When migration of the fluorine interstitial in orthorhombic IrSi (#62) (F on the Si site with that Si atom displaced, slowest direction, along [001]) is calculated with r2SCAN+rVV10 + harmonic transition-state theory on rescaled r2SCAN geometries and vibrations (remark: not checked against measurements; the barrier along one axis is at rougher settings; one hop wasn't confirmed by a DFT saddle, so a barrier may be higher; most of the impurity would be trapped at vacancies, so a measured diffusivity would be lower), the base-10 logarithm of the diffusivity D (m²/s) at 100 °C is -24.1, the base-10 logarithm of the diffusivity D (m²/s) at 400 °C is -16.1, the base-10 logarithm of the diffusivity D (m²/s) at 800 °C is -12.4, the diffusion Ea (local Arrhenius slope, 400 °C) is 1.33 eV and the common logarithm of the diffusion frequency factor D₀ in m²/s at 400 °C is -6.1.
We ran r²SCAN on Os solute in tetragonal WSi2 (#139) (rich limits from the elemental reference phases or the onset of spontaneous vacancy formation, neglecting secondary compound phases) (remark: not checked against measurements; may not be converged with the cell's size; this route is in doubt) and found that its equilibrium activation energy for diffusion by the interstitial mechanism, relative to its most stable site (W-rich limit) is 8.57 eV and its equilibrium activation energy for diffusion by the interstitial mechanism, relative to its most stable site (Si-rich limit) is 9.50 eV.
When the band of the bend of OH bonded to three Al (the lower in wavenumber of 2 such; 3 modes per cell) at the reacting site before the step O-H* + SiMe3(NMe2) → O-SiMe3* + HNMe2 on hydroxylated α-Al2O3(1-102), with 4.1 terminal OH and 4.1 bridging OH per nm² (1.2 nm² cell) is calculated with GGA-PBEsol (remark: such values missed their lab check in r2SCAN+rVV10), the ω_harm (intensity-weighted mean) is 1146 cm^-1.
We ran GGA-PBEsol on migration of the titanium interstitial in c-BAs (path: the lowest for long-range travel, charge 0) (remark: not checked against measurements) and found that its minimum eigenvalue of ΔPij = Pij(saddle) − ⟨Pij(ground state)⟩, averaged over orientations, P being the elastic dipole tensor (positive for expansion) is -7.0 eV, its middle eigenvalue of ΔP = P_saddle − ⟨P_ground state⟩, with ⟨ ⟩ the average over orientations (positive for lattice expansion) is 2.9 eV and its largest principal value of the saddle-point elastic dipole tensor relative to the orientationally averaged ground-state dipole tensor (positive for lattice expansion) is 22.6 eV.
When a shorted MIM capacitor with Ru(0001) electrodes and a tetragonal (P42/nmc) HfO2(100) dielectric (8 cation planes thick, clamped to the polar phase's lattice, pseudocubic indices, fourfold axis in the plane along the polar phase's long axis, hcp Ru strained to fit the film, abrupt single-domain model) is calculated with PBEsol with a finer k-mesh on r2SCAN+rVV10 geometries (remark: the same calculation in HSE06 missed its lab check; the electrode is strained by up to 6.4%; the film's middle turned polar), the n-type Schottky barrier height ΦBn (mean of the two interfaces) is 1.97 eV and the valence band offset to the electrode Fermi level, averaged over both interfaces is 2.36 eV.
We ran HSE06 ΔSCF on r2SCAN+rVV10 geometries on a surface Si atom (bonded to Si and 2 Ge, and to C of the adsorbate; 0.4 Å below the adsorbate-free surface's top heavy atom) beside reacted AlMe2Cl (split into CH3AlCl (on Ge and Si) and CH3 (on Si)) on (100)-oriented Si0.5Ge0.5 with a bare surface (tilted dimers, p(2×2) superstructure) (adsorption density 0.82 nm⁻²) (remark: its lab check passed, but had no case like this; one random arrangement of the alloy; other products may be lower) and found that its EB(Si 2p3/2) (adsorbate-free surface E_vac = 0, calibrated to one experimental line) is 104.46 eV and its Si 2p3/2 binding energy shift relative to the substrate peak is 0.24 eV.
When the band of the skeletal bend at CH bonded to two C and Si (mixed with the Si-C stretch of CH bonded to two C and Si; bend of CH bonded to two C; the lower in wavenumber of 2 such; one mode per cell) at the reacting site after the step Si-H* + CoCp2 → Si-C5H5* + CoH(C5H5) on Si(100)-(2×1):H with one H bonded to each Si of every dimer (A_cell = 1.2 nm²) is calculated with rev-vdW-DF2 (remark: the product may have lower forms), the harmonic frequency is 672 cm^-1.
We ran rev-vdW-DF2//r2SCAN+rVV10 on the reaction Ga(CH3)2* → GaCH3* + CH3(g) (desorption of a radical) at a surface As atom on InAs (110) surface, otherwise clean (lateral cell area of 1.57 nm²) (remark: not checked against measurements; includes a rearrangement of the surface) and found that its desorption reaction energy is 2.78 eV.
We ran r²SCAN on an O atom (bonded to 2 In and 1 Zn; 2.59 Å from the defect) at interstitial H (charge -1; as a hydroxyl; nearest metals Zn at 2.5 Å, In at 2.6 Å, In at 2.6 Å, Ga at 2.6 Å and In at 2.9 Å) in amorphous In-Ga-Zn oxide (In:Ga:Zn = 3:1:1) (remark: not checked against measurements; a learned potential made the glass; metals trap two of the electrons, and in HSE06 such forms are almost never as stable as charge +1; includes a lasting rearrangement of the glass; without the cell's charged background, about 0.2 eV higher per unit of positive charge; with the core hole its sign may differ) and found that its O 1s binding energy shift without final-state effects, relative to the O average in the defect-free film is -0.46 eV and its initial-state O 1s core-level binding energy shift relative to the same atom in the defect-free structure is 0.14 eV.
We ran rev-vdW-DF2//r2SCAN+rVV10 on the (10-10) face of β-Si3N4 (4.5 NH2 + 4.5 NH per nm²) after adsorption of 4.5 HF per nm² (A = 1.32 nm² per surface cell) and found that its shift of the vacuum level from the unmodified surface, relative to the potential deep in the slab is 0.24 eV.
When the reaction Ti(CH3)Cl3* → Ti(CH3)Cl2* + Cl* on Si/Ti-terminated C54-TiSi2(131) (axes a < b < c) is calculated with harmonic transition-state theory on RPBE//rev-vdW-DF2 (remark: the barrier may be too low, as DFT didn't follow the whole path; it probably has a faster way to split), the log10 of the forward rate constant in s⁻¹ at 200 °C is 11.6, the log10 of the forward rate constant in s⁻¹ at 300 °C is 11.8, the log10 of the forward rate constant in s⁻¹ at 400 °C is 11.9, the log₁₀(k_−1/s⁻¹), reverse step, per site with θ = 1 for each reacting adsorbate, T = 300 °C is -0.3 and the log10 γ at 300 °C, γ = reaction probability per gas-surface collision is 0.0.
We ran HSE06 on zirconium at an interstitial site in hafnon (HfSiO4) (at the global minimum of its migration energy profile) (remark: not checked against measurements) and found that its relaxation volume in charge state +2 with the Fermi level at the valence band maximum is 16.1 Å³ and its ΔV_rel (q = +2, EF = EC) is 24.0 Å³.
When a vacancy of Ti in tetragonal SrTiO3 (I4/mcm) (net spin 0 μB at charge -2 and 1 μB at charge -3, in a metastable form at charge -2) is calculated with HISS (remark: one charge is never the lowest (negative U); one vibration describes it poorly; depends on the cell's size; may include a distortion of the host itself; from an extrapolated curve; such values missed their lab check), the Huang–Rhys S of the final charge state -2 after a vertical transition at the geometry of charge state -3 is 56 and the Huang–Rhys S of the final charge state -3 after a vertical transition at the geometry of charge state -2 is 160.
We ran LAK on r2SCAN geometries on bulk AlN (P63mc) in which selenium occupies 2.78% of the nitrogen positions (impurity density 1.3×10²¹ cm⁻³) (neutral dopant superlattice, lattice fixed at the undoped r2SCAN value, Cs site, without SOC) (remark: not checked against measurements; one dopant per cell can't show mixed charge states) and found that its number of free carriers per dopant atom in the host bands is 0.00.
We ran r²SCAN on substitutional gold on the zinc site in B4 ZnO (defect charge +1, Au relaxes away from the ideal site) and found that its d(Au–O) for the 2 closest O neighboring Au or its starting site is 2.01 Å and its distance r(Au–O) to the 3rd–4th nearest O (counting atoms neighbouring Au or its initial position) is 2.35 Å.
We ran harmonic transition-state theory on optB88-vdW//rev-vdW-DF2 on the reaction Co(cyclo[CCHCHCHCH])(CO)2* → Co(CO)2* + cyclo[CCHCHCHCH]* on Co(0001) (remark: the same calculation in rev-vdW-DF2 missed its lab check on barriers; a ligand is bound by another atom than usual; an adsorbate's ring lies on the surface, and has nearly left its metal) and found that its log10 of the forward rate constant in s⁻¹ at 200 °C is 4.0, its log10 of the forward rate constant in s⁻¹ at 300 °C is 5.5 and its log10 of the forward rate constant in s⁻¹ at 400 °C is 6.6.
When a silicon antisite on the carbon site next to substitutional vanadium on the silicon site in 4H-SiC (lowest-energy structure taken separately for each charge) is calculated with r²SCAN (remark: not checked against measurements), the algebraically smallest eigenvalue of Pij, the elastic dipole tensor, in the 0 charge state (positive if the crystal expands) is 13.7 eV, the second-largest principal component of the elastic dipole tensor for charge state 0 (positive if the defect expands the lattice) is 28.8 eV and the elastic dipole tensor, max. principal value (q = 0, > 0 for expansion) is 29.0 eV.
When an O atom (bonded to 4 In at 2.17 to 2.30 Å) in In2O3 with an amorphous structure (quenched sample no. 5, free of defects) is calculated with HSE06 on r2SCAN geometries (remark: such values missed their lab check; a learned potential made the glass), the electric quadrupole coupling constant C_Q of the O-17 nucleus is 2.10 MHz.
We ran r2SCAN+rVV10 on a freestanding (-111)-oriented monoclinic ZrO2 (P21/c) thin film with a thickness of 6 cation layers (with 2 H2O taken up on each face, doped with 1 Al for Zr and 1 interstitial H per 44 Å² cell, dopants in the second cation layer) (remark: not checked against measurements) and found that its Al solution energy with α-Al2O3 and H2O as reactants and monoclinic ZrO2 as product is 0.957 eV per Al.
When AlCl2* on Al/Cu-terminated θ-CuAl2(101) is calculated with rev-vdW-DF2, the Bader charge on the adsorbate (net) is -0.03 e, the ΔWF on adsorption, 1.41 nm² per adsorbate is 0.36 eV and the highest harmonic vibrational frequency of the adsorbate is 510 cm^-1.
When a surface O atom (bonded to Ga and In, and to Ga of the adsorbate; 0.4 Å below the adsorbate-free surface's top heavy atom; one of 2 alike) beside the adsorbed product of the step O-H* + O-GaMe2* → (O)2GaMe* + CH4 (earlier: GaMe3 binds at O-H and loses Me as CH4) on amorphous InGaZnO4 with 6.9 OH per nm² (coverage 0.86 per nm²) is calculated with PBEsol ΔSCF on r2SCAN+rVV10 geometries (remark: its lab check passed, but had no case like this; one small patch, and a learned potential made the glass; the surface is metastable, as it has a lower form; the product may have lower forms), the EB(O 1s) (adsorbate-free surface E_vac = 0, calibrated to one experimental line) is 535.39 eV and the O 1s binding energy shift relative to the substrate peak is 0.74 eV.
We ran ωB97M-V/C-PCM//B3LYP-D4 with no outer waters on the inner-sphere complexation of [HfCl2(H2O)5]²⁺ with Cl⁻ in water to give [HfCl3(H2O)4]⁺ and H2O (remark: the same calculation in ωB97M-V/SMD missed its lab check) and found that its lg K for complex formation at 25 °C is 12.4.
When gaseous Mg(SMe)2 (name: bis(methanethiolato)magnesium) is calculated with binary-encounter-Bethe (BEB) theory on G0W0 levels//ωB97X-D3(BJ) (remark: not checked against measurements), the total electron-impact ionization cross section Q_ion(10 eV) is 0.594 Å², the total electron-impact ionization cross section Q_ion(12 eV) is 2.21 Å², the total electron-impact ionization cross section Q_ion(15 eV) is 4.81 Å², the total electron-impact ionization cross section Q_ion(20 eV) is 9.11 Å², the total electron-impact ionization cross section Q_ion(30 eV) is 14.5 Å² and the total electron-impact ionization cross section Q_ion(50 eV) is 17.8 Å².
We ran HSE06 on substitutional indium on the hafnium site next to substitutional yttrium on the hafnium site in monoclinic HfO2 (charge -1, spin 1/2, about C1 symmetry, nucleus: Hf with 7 O at 2.03 to 2.24 Å, 2.13 Å from the atom with the most spin) (remark: this charge is never the stable one; the isotropic part lacks core polarization) and found that its smallest-magnitude principal value of the ¹⁷⁷Hf hyperfine tensor is -16.3 MHz, its intermediate-magnitude principal value of the ¹⁷⁷Hf hyperfine tensor is -16.8 MHz and its ¹⁷⁷Hf HFC principal value Aii (greatest in magnitude) is -17.2 MHz.
We ran optB88-vdW//rev-vdW-DF2 on N2O(ads) → NO(ads) + N(ads) on Rh(111) with 1.3 nm⁻² of preadsorbed hexafluoroacetylacetonate (1.57 nm² cell, hfac: hexafluoroacetylacetonate) (remark: the same calculation in rev-vdW-DF2 missed its lab check on clean surfaces' barriers; the clean surface's cell may differ in width) and found that its change in transition-state energy from the clean surface, with both energies relative to the gas is 0.08 eV.
When adsorbed OH on Ir(111) with preadsorbed PF3 at 2.9 per nm² (lateral cell area: 1.03 nm²) is calculated with RPBE//rev-vdW-DF2 (remark: the same calculation in rev-vdW-DF2 missed its lab check on clean surfaces), the E_form using H2O gas and H2 gas as references is 0.79 eV and the change in E_ads with respect to the pristine surface (positive = less strongly bound) is 0.11 eV.
We ran rev-vdW-DF2 + harmonic transition-state theory on F out-diffusion at Al-terminated NiAl(100) (1.5 F atoms/nm², from the lowest-energy site at a depth of 2.15–4.3 Å to the lowest-energy site within 2.15 Å below the surface) (remark: not checked against measurements) and found that its log₁₀[k(200 °C)/s⁻¹] is 11.7, its log₁₀[k(300 °C)/s⁻¹] is 11.9 and its log₁₀[k(400 °C)/s⁻¹] is 12.0.
We ran r2SCAN+rVV10 on the reaction La-O + H2O → La-OH + H-O of one molecule with one La-O bond in amorphous-phase La2Hf2O7 (for one 2.5 Å La–O bond giving a low product, where the attacked La has 7 O nearest neighbours and the leaving O has 2 Hf and 1 La at 105° and 108° to the bond) (remark: a learned potential made the glass) and found that its theoretical gamma-point energy gap of the simulation cell before exposure to the molecule is 4.20 eV and its theoretical Γ-point band gap of the supercell in the pre-reaction complex is 4.22 eV.
When the asymmetric 104° (2 -3 5)/(-1 0 -1) GB in MnP-type NiSi with interstitial O (number 80 of 156 candidate sites, most stable first, ranked by a machine-learned force field, solute areal density 0.79 nm⁻²) is calculated with RPBE (remark: not checked against measurements; may depend on the cell's size), the energy of segregation from the most favourable site in bulk NiSi (negative if exothermic) is -0.31 eV.
When gaseous Co(CO)3(NO) (name: tricarbonyl(nitrosyl)cobalt) is calculated with CCSD(T)//ωB97X-D3(BJ) (remark: not checked against measurements; spin-contaminated), the vertical electron affinity is 0.80 eV.
When gaseous NEt3 (name: triethylamine) is calculated with binary-encounter-Bethe (BEB) theory on G0W0 levels//ωB97X-D3(BJ) (remark: this method missed its lab check), the maximum total electron ionization cross section σ_max is 20.5 Å².
We ran r2SCAN+rVV10 on perovskite CaTiO3 with 1 K for Ca and 1 Nb for Ti per 8 formula units (single quasirandom configuration, fully relaxed at zero pressure) (remark: not checked against measurements; the perovskite cell's tilts and polarity may come from its cation order) and found that its formation energy relative to 0.875 perovskite CaTiO3 + 0.125 perovskite KNbO3 is 85.5 meV per formula unit.